First-principles data

Cs4TeSeS4 (Cm, No. 8) was studied in optB88-vdW, where its V/N equals 36.1 Å³ per atom.